Computed values

formula; symmetry; system; method; remark; effective mass of electrons [m_e]
AlNbO4 (aluminium niobate); Imm2; (001) in-plane biaxial strain of +3%; PBEsol; doubtful; 1.37